a-InGaZnO$_{4}$ obtained at a quenching rate of 270 K ps⁻¹, In atom (bonded to 6 O; 3.87 Å from the defect) at interstitial H (charge -1; as H on metal; nearest metals Ga at 1.8 Å, Zn at 1.8 Å, Zn at 2.0 Å, Ga at 2.7 Å and In at 3.5 Å) by r²SCAN (remark: not checked against measurements; a learned potential made the glass; usually not the lowest form at this charge; without the cell's charged background, about 0.2 eV higher per unit of positive charge; with the core hole its sign may differ) -> initial-state contribution to the In 1s binding energy shift from the average over In atoms in the defect-free film -0.19 eV, defect-induced initial-state shift in the In 1s binding energy of the same atom -0.10 eV